First-principles data

With AMSET without the carriers' screening of phonons (r2SCAN's bands fitted to HSE06's, with spin-orbit coupling), we obtain for In2Te2Se (space group Cc) a relative contribution of polar optical phonons to electron scattering in the pure crystal at 600 K of 96 %, a best-to-worst-axis S²σ ratio at 600 K from AMSET, at the electron concentration that maximizes the best-axis S²σ of 2.9, an AMSET-calculated best-axis power factor (PF) at 600 K, maximized over electron concentration of 19.3 μW/(cm K²), a σ (AMSET, ne = 10¹⁹ cm⁻³, T = 600 K) of 136 S/cm and a μn from AMSET at 600 K and 10¹⁹ electrons/cm³ of 85 cm²/Vs.
With r2SCAN, we obtain for Fe4Mn8Y (space group Cm) a rigidity modulus of 65 GPa and a tensile modulus of 154 GPa.